1. Sr2CN2Cl2 (C2/m), (010) surface, 6.3 Å film: PBEsol ⟨dNN⟩ 2.067 angstrom, height difference between the highest and lowest nuclei in the film 4.557 angstrom, shortest nearest-neighbor distance 1.233 angstrom
2. Th2S3-type titanium sesquioxide(1 0 0) slab, 15.8 Å film: PBE ⟨dNN⟩ 2.011 angstrom, height difference between the highest and lowest nuclei in the film 16.07 angstrom, shortest nearest-neighbor distance 1.847 angstrom
3. BaZrPI (R3m), (11-20) surface, 6.1 Å film: PBEsol ⟨dNN⟩ 2.773 angstrom, height difference between the highest and lowest nuclei in the film 4.751 angstrom, shortest nearest-neighbor distance 2.496 angstrom
4. tetragonal ordered PbTe0.25S0.25Se0.5(1 1 0) slab (P4mm), 6.1 Å film: PBEsol ⟨dNN⟩ 2.789 angstrom, height difference between the highest and lowest nuclei in the film 3.630 angstrom, shortest nearest-neighbor distance 2.644 angstrom
5. TiSi2, (001) film, about 7 Å thick, with W for the outermost Si: PBEsol ⟨dNN⟩ 2.559 angstrom, thickness d from the bottommost to the topmost atom 5.950 angstrom, distance from a substituted site to the nearest host atom in the film 2.598 angstrom
6. Cs3CoF6 (Fm-3m), (110) surface, 6.8 Å film: PBE (remark: not the ground state; doubtful: the cells may differ in a second way, such as a distortion that only some of them made, so their differences needn't come from the stated change) ⟨dNN⟩ 2.234 angstrom, shortest nearest-neighbor distance 1.882 angstrom
7. δ′-niobium mononitride(11-20) slab, 5.9 Å film: PBEsol ⟨dNN⟩ 2.065 angstrom, height difference between the highest and lowest nuclei in the film 4.346 angstrom, shortest nearest-neighbor distance 2.006 angstrom
8. WS2 (P63/mmc), sheet, 4 layers: PBE+D3(BJ) ⟨dNN⟩ 2.408 angstrom, thickness d from the bottommost to the topmost atom 21.41 angstrom, mean layer spacing 6.087 angstrom
9. monoclinic zirconium(IV) sulfide(0 0 1) slab (P2_1/c), 12.4 Å film: PBEsol ⟨dNN⟩ 2.473 angstrom, height difference between the highest and lowest nuclei in the film 11.73 angstrom, shortest nearest-neighbor distance 2.350 angstrom
10. CuPt-ordered GaAs0.5Sb0.5(11-20) slab (R3m), 4.2 Å film: PBEsol ⟨dNN⟩ 2.470 angstrom, height difference between the highest and lowest nuclei in the film 2.890 angstrom, shortest nearest-neighbor distance 2.418 angstrom
11. monoclinic ordered In0.2Ga0.8P0.6As0.4(0 1 0) slab (Cm), 5.9 Å film: PBEsol ⟨dNN⟩ 2.384 angstrom, height difference between the highest and lowest nuclei in the film 4.748 angstrom, shortest nearest-neighbor distance 2.322 angstrom
12. trigonal PtSeTe(10-10) slab (P-3m1), 10.2 Å film: PBEsol ⟨dNN⟩ 2.562 angstrom, height difference between the highest and lowest nuclei in the film 8.899 angstrom, shortest nearest-neighbor distance 2.493 angstrom
13. rock-salt niobium(IV) carbide(0 0 1) slab, 4.4 Å film: PBEsol ⟨dNN⟩ 2.122 angstrom, height difference between the highest and lowest nuclei in the film 2.232 angstrom, shortest nearest-neighbor distance 2.122 angstrom
14. Sr2MnO4, thin film exposing the (001) face, about 12 Å thick, with Ca for the outermost Sr: PBE ⟨dNN⟩ 2.083 angstrom, thickness d from the bottommost to the topmost atom 10.14 angstrom, distance from a substituted site to the nearest host atom in the film 2.478 angstrom
15. Zn3O2S (Imm2), (100) surface, 3.5 Å film: PBE ⟨dNN⟩ 1.957 angstrom, height difference between the highest and lowest nuclei in the film 3.278 angstrom, shortest nearest-neighbor distance 1.894 angstrom
16. cubic MgLiSn(1 1 0) slab (F-43m), 11.2 Å film: PBEsol ⟨dNN⟩ 2.799 angstrom, height difference between the highest and lowest nuclei in the film 9.916 angstrom, shortest nearest-neighbor distance 2.725 angstrom
17. hexagonal close-packed cadmium metal(10-11) slab, 9.5 Å film: PBE ⟨dNN⟩ 3.004 angstrom, shortest nearest-neighbor distance 3.004 angstrom
18. trigonal Na3ClI2(11-20) slab (P-3m1), 8.8 Å film: PBE ⟨dNN⟩ 2.919 angstrom, height difference between the highest and lowest nuclei in the film 7.226 angstrom, shortest nearest-neighbor distance 2.724 angstrom
19. rutile hafnium dioxide(0 0 1) slab, 9.6 Å film: PBEsol ⟨dNN⟩ 1.973 angstrom, height difference between the highest and lowest nuclei in the film 8.107 angstrom, shortest nearest-neighbor distance 1.929 angstrom
20. orthorhombic YSc2N3(0 1 0) slab (Immm), 9.3 Å film: PBEsol ⟨dNN⟩ 2.214 angstrom, height difference between the highest and lowest nuclei in the film 7.033 angstrom, shortest nearest-neighbor distance 2.175 angstrom
21. trigonal ZrTiVN3(11-20) slab (P3m1), 7.6 Å film: PBEsol ⟨dNN⟩ 1.995 angstrom, height difference between the highest and lowest nuclei in the film 6.174 angstrom, shortest nearest-neighbor distance 1.847 angstrom
22. orthorhombic Ta3WN4(1 0 0) slab (Imm2), 5.8 Å film: r²SCAN ⟨dNN⟩ 2.097 angstrom, height difference between the highest and lowest nuclei in the film 4.237 angstrom, shortest nearest-neighbor distance 2.035 angstrom
23. Ag, (111) film, about 12 Å thick, with Cu for the outermost Ag: PBEsol ⟨dNN⟩ 2.680 angstrom, thickness d from the bottommost to the topmost atom 8.772 angstrom, distance from a substituted site to the nearest host atom in the film 2.634 angstrom
24. trigonal Zr2CN(10-10) slab (P-3m1), 8.4 Å film: PBE ⟨dNN⟩ 2.257 angstrom, height difference between the highest and lowest nuclei in the film 7.014 angstrom, shortest nearest-neighbor distance 2.205 angstrom
25. rhombohedral NbMn(10-10) slab (R-3m), 5.2 Å film: PBE (remark: doubtful) ⟨dNN⟩ 2.384 angstrom, height difference between the highest and lowest nuclei in the film 4.066 angstrom, shortest nearest-neighbor distance 2.249 angstrom
26. Hf2PtCu, thin film exposing the (110) face, about 9 Å thick, with Zn for the outermost Cu: PBE ⟨dNN⟩ 2.788 angstrom, thickness d from the bottommost to the topmost atom 7.580 angstrom, distance from a substituted site to the nearest host atom in the film 2.862 angstrom
27. rhombohedral ordered Ga0.4Al0.6Sb0.8As0.2(11-20) slab (R3m), 4.3 Å film: PBE ⟨dNN⟩ 2.579 angstrom, height difference between the highest and lowest nuclei in the film 2.878 angstrom, shortest nearest-neighbor distance 2.422 angstrom
28. CuBi (P63/mmc), (10-10) surface, 15.0 Å film: PBEsol ⟨dNN⟩ 2.635 angstrom, height difference between the highest and lowest nuclei in the film 13.62 angstrom, shortest nearest-neighbor distance 2.486 angstrom
29. L21 MgNi2Sn(1 1 0) slab, 6.6 Å film: PBE ⟨dNN⟩ 2.593 angstrom, height difference between the highest and lowest nuclei in the film 4.675 angstrom, shortest nearest-neighbor distance 2.485 angstrom
30. CaCl2 (Fm-3m), (111) surface, 15.3 Å film: r²SCAN ⟨dNN⟩ 2.902 angstrom, height difference between the highest and lowest nuclei in the film 13.79 angstrom, shortest nearest-neighbor distance 2.881 angstrom
31. rhombohedral RhCo(11-20) slab (R-3m), 6.5 Å film: PBEsol ⟨dNN⟩ 2.458 angstrom, height difference between the highest and lowest nuclei in the film 5.086 angstrom, shortest nearest-neighbor distance 2.368 angstrom
32. tetragonal TiNbRuAl2(1 1 0) slab (I4mm), 8.7 Å film: r²SCAN ⟨dNN⟩ 2.592 angstrom, height difference between the highest and lowest nuclei in the film 6.811 angstrom, shortest nearest-neighbor distance 2.464 angstrom